{"formula": "Na2La2Th5", "sg": "P-3m1", "xc": "r²SCAN+rVV10", "energy of formation [eV per atom]": 0.02}